formula & symmetry & theory & enthalpy of mixing ΔH$_{mix}$ from the R-3m end members CaTaN$_2$ and NaTaN$_2$ [meV per atom] \\
\hline
CaN$_4$NaTa$_2$ & P2/m & RPA@r2SCAN & -4.577 \\